{"formula": "monoclinic Ca3F7", "sg": "C2/m, No. 12", "xc": "r²SCAN", "second-order elastic constant C46 [GPa]": -6.6}
{"formula": "LaAgIn", "sg": "Imm2", "xc": "r²SCAN", "hyperbolic window width [eV]": 0.00, "average interband ε₂ between 800 and 2500 nm": 34}
{"formula": "tetragonal La2NiPt3Ga4", "sg": "P-4m2, No. 115", "xc": "r²SCAN", "electronic density of states at the Fermi level N(E_F) [per eV per atom]": 0.69}
{"formula": "rhombohedral Ag(BF4)3", "sg": "R3c, No. 161", "xc": "r²SCAN", "band gap pressure coefficient [meV/GPa]": 82.0, "calculated bandgap volume deformation potential α_V [eV]": -1.05, "calculated volume deformation potential of the minimum direct band gap [eV]": -1.04, "slope of ln(magnetic moment) vs. ln(volume)": 0.02, "inverse volume compressibility [GPa]": 12.8}
{"formula": "rhombohedral Sr2Zn12Al5", "sg": "R-3m, No. 166", "xc": "r²SCAN", "mean Bader charge on strontium atoms [e]": 1.30, "mean Bader charge on zinc atoms [e]": -0.43, "mean Bader charge on aluminum atoms [e]": 0.50}
{"formula": "Sc12Ni5Bi", "sg": "Immm", "xc": "r²SCAN", "volume per atom [A^3/atom]": 20}
{"formula": "tetragonal Sr10RhRu4O20", "sg": "I4/m, No. 87", "xc": "r²SCAN", "Ru–O nearest-neighbor distance [Å]": 1.93, "Rh–O nearest-neighbor distance [Å]": 1.98, "Sr–O nearest-neighbor distance [Å]": 2.40}
{"formula": "monoclinic Ag3Au6Al", "sg": "P21/m, No. 11", "xc": "r²SCAN", "ρλ figure of merit along the worst transport axis [×10⁻¹⁶ Ω m²]": 14.4}